PBEsol predicts that ordered Nb0.5Ta0.5N in P-3m1, No. 164 has a product of resistivity and electron mean free path, averaged over directions of 16.09 10⁻¹⁶ Ω m², a resistivity–mean free path product in the basal plane of 15.66 10⁻¹⁶ Ω m², a ν (Hill average) of 0.250, a v_L (polycrystal) of 7.220 km/s, a transverse wave speed c_T in a polycrystalline solid of 4.167 km/s and an elastic Debye temperature θ_D of 626.6 K.
PBEsol gives ZrCoNiSi2 in I-4m2 a product of resistivity and electron mean free path, averaged over directions of 10.26 10⁻¹⁶ Ω m², a resistivity–mean free path product in the basal plane of 12.29 10⁻¹⁶ Ω m² and a c-axis resistivity scaling figure of merit (ρ_0λ) of 7.715 10⁻¹⁶ Ω m².
PBEsol predicts that NiAl in P4/mmm, No. 123 (in the TiAl lattice) has a product of resistivity and electron mean free path, averaged over directions of 9.470 10⁻¹⁶ Ω m², a resistivity–mean free path product in the basal plane of 11.33 10⁻¹⁶ Ω m² and a c-axis resistivity scaling figure of merit (ρ_0λ) of 7.125 10⁻¹⁶ Ω m².
PBEsol predicts that CuIr in P4/mmm, No. 123 has a product of resistivity and electron mean free path, averaged over directions of 4.375 10⁻¹⁶ Ω m², a resistivity–mean free path product in the basal plane of 4.034 10⁻¹⁶ Ω m², a c-axis resistivity scaling figure of merit (ρ_0λ) of 5.263 10⁻¹⁶ Ω m², a ν (Hill average) of 0.357, a v_L (polycrystal) of 4.742 km/s and a transverse wave speed c_T in a polycrystalline solid of 2.234 km/s.
PBE predicts that TaTi2N3 in P-6m2, No. 187 has a product of resistivity and electron mean free path, averaged over directions of 13.93 10⁻¹⁶ Ω m², a resistivity–mean free path product in the basal plane of 11.10 10⁻¹⁶ Ω m² and a c-axis resistivity scaling figure of merit (ρ_0λ) of 28.41 10⁻¹⁶ Ω m².
PBE predicts that WC-type MoN in P-6m2, No. 187 has a product of resistivity and electron mean free path, averaged over directions of 5.595 10⁻¹⁶ Ω m², a resistivity–mean free path product in the basal plane of 6.228 10⁻¹⁶ Ω m², a c-axis resistivity scaling figure of merit (ρ_0λ) of 4.650 10⁻¹⁶ Ω m², a ν (Hill average) of 0.289, a v_L (polycrystal) of 8.011 km/s and a transverse wave speed c_T in a polycrystalline solid of 4.361 km/s.
PBEsol predicts that Ru2Ni in P-3m1 has a product of resistivity and electron mean free path, averaged over directions of 4.319 10⁻¹⁶ Ω m², a resistivity–mean free path product in the basal plane of 3.829 10⁻¹⁶ Ω m², a c-axis resistivity scaling figure of merit (ρ_0λ) of 5.808 10⁻¹⁶ Ω m², a ν (Hill average) of 0.288, a v_L (polycrystal) of 6.464 km/s and a transverse wave speed c_T in a polycrystalline solid of 3.529 km/s.
PBEsol gives TaRuRhAl in P4mm, No. 99 a product of resistivity and electron mean free path, averaged over directions of 10.29 10⁻¹⁶ Ω m², a resistivity–mean free path product in the basal plane of 10.92 10⁻¹⁶ Ω m², a c-axis resistivity scaling figure of merit (ρ_0λ) of 9.219 10⁻¹⁶ Ω m², a ν (Hill average) of 0.324, a v_L (polycrystal) of 5.504 km/s and a transverse wave speed c_T in a polycrystalline solid of 2.811 km/s.
PBE+D3(BJ) predicts that ZrTe2 in P-3m1, No. 164 has a product of resistivity and electron mean free path, averaged over directions of 28.36 10⁻¹⁶ Ω m², a resistivity–mean free path product in the basal plane of 22.25 10⁻¹⁶ Ω m², a c-axis resistivity scaling figure of merit (ρ_0λ) of 62.93 10⁻¹⁶ Ω m², a ν (Hill average) of 0.198, a v_L (polycrystal) of 3.175 km/s and a transverse wave speed c_T in a polycrystalline solid of 1.947 km/s.
PBE predicts that NiRu in P4/mmm, No. 123 (in the NiFe lattice) has a product of resistivity and electron mean free path, averaged over directions of 4.199 10⁻¹⁶ Ω m², a resistivity–mean free path product in the basal plane of 4.160 10⁻¹⁶ Ω m² and a c-axis resistivity scaling figure of merit (ρ_0λ) of 4.278 10⁻¹⁶ Ω m².
PBEsol predicts that ordered NbAs0.5P0.5 in P-6m2, No. 187 has a product of resistivity and electron mean free path, averaged over directions of 47.58 10⁻¹⁶ Ω m², a resistivity–mean free path product in the basal plane of 62.53 10⁻¹⁶ Ω m², a c-axis resistivity scaling figure of merit (ρ_0λ) of 32.18 10⁻¹⁶ Ω m², a ν (Hill average) of 0.244, a v_L (polycrystal) of 6.776 km/s and a transverse wave speed c_T in a polycrystalline solid of 3.940 km/s.
PBE gives TiTaCo2 in P4/mmm, No. 123 a product of resistivity and electron mean free path, averaged over directions of 9.843 10⁻¹⁶ Ω m², a resistivity–mean free path product in the basal plane of 8.207 10⁻¹⁶ Ω m², a c-axis resistivity scaling figure of merit (ρ_0λ) of 16.37 10⁻¹⁶ Ω m², a ν (Hill average) of 0.343, a v_L (polycrystal) of 5.311 km/s and a transverse wave speed c_T in a polycrystalline solid of 2.595 km/s.